Calculated properties

When an interstitial K atom (Kᵢ) in tungstenite (WS₂) (space group P6₃/mmc, no. 194) is calculated with HSE, the d_min(K–S), q = +1 is 2.65 angstrom.